Calculated properties

- BiSc₃Te₆ (Pm): r2SCAN+rVV10 computed minimum direct band gap 0.84 eV
- NaCu₂O₂ (Pnma): r2SCAN+U computed minimum direct band gap 1.71 eV